DFT results

## In₂AlGa₃P₄As₂ [C2]
hybrid DFT (HSE06) results
bulk elastic modulus: 76 GPa

## copper tantalum niobium antimonide Cu₂Ta₃NbSb₆ [Fmm2]
PET-OMAD-S (machine-learned potential) results
bulk elastic modulus: 134 GPa

## In2TaNbN4 [P-6m2]
PET-OMAD-S (machine-learned potential) results
bulk elastic modulus: 254 GPa

## CaCu₃Si₃GeO₁₂ [R3̄]
DFT (r2SCAN) results
bulk elastic modulus: 265 GPa

## intermetallic NiCu₂Al [R3m]
EAM (force field) results
remark: doubtful: it relaxed to a cell whose proportions differ from the given one's by over 8%
bulk elastic modulus: 77 GPa

## niobium monocarbide [P6̄m2]
SevenNet-l3i5 (machine-learned potential) results
bulk elastic modulus: 302 GPa
experimental value: NbC (Fm-3m): bulk modulus 320 GPa (298 K, isothermal)

## intermetallic HfZr₃Ta₄Nb₄ [Cm]
PET-OMat-S (machine-learned potential) results
bulk elastic modulus: 136 GPa

## Nb6C5N [P-31m]
DFT-PBEsol results
bulk elastic modulus: 319 GPa

## intermetallic Ba₈Cu₃Au₃Zn₂ [Fmm2]
PET-OMAD-S (machine-learned potential) results
bulk elastic modulus: 24 GPa

## barium titanium oxide Ba₃Ti₂O₆ [I4/mmm]
DFT-PBEsol results
bulk elastic modulus: 109 GPa

## U3Ga5 [Cmmm]
DFT (r2SCAN) results
bulk elastic modulus: 122 GPa

## intermetallic VZn₂CdGa₃ [C2/m]
PET-MAD-S 1.6 (machine-learned potential) results
bulk elastic modulus: 88 GPa